Crystal	Space group	Case	Method	Remark	Result
ScGe2SbTe5	P3m1	-	r²SCAN	-	calculated direct band gap 0.346 eV
rutile stannic oxide	-	biaxially strained by +0.8% in the (001) plane	revTPSS	-	direction-averaged hole mass mh (harmonic mean) 1.392 mₑ; strain energy 1.264 meV/atom; direction-averaged in-plane stress σip (positive for tension) 2.268 GPa
L12 scandium trialuminide	Pm-3m	biaxially strained by +0.75% in the (001) plane	PET-OMat-S (machine-learned potential)	-	lowest optical phonon frequency at Γ (imaginary shown as negative) 219.4 cm-1
Pd6GeSi2	P-6	biaxially strained by -1.5% in the (0001) plane	GGA-PBE	doubtful: the k-mesh, or the interpolation on it, may be too coarse	near-Fermi-level density of states (DOS, window half-width ≈ 0.2 eV) 0.227 states/eV per atom